Calculated properties

crystal & case & theory & remark & Mn contribution to the conduction band minimum [%] & CBM exchange splitting ΔE_ex (minority − majority) [eV] \\
\hline
InAs (F-43m) with Mn replacing 3.12% of the In atoms (5.6×10²⁰ cm⁻³) & neutral dopants in a periodic supercell, lattice constants fixed at the undoped r2SCAN+rVV10 values, without SOC & TASK on r²SCAN geometries & not checked against measurements & 0.6 & 0.046 \\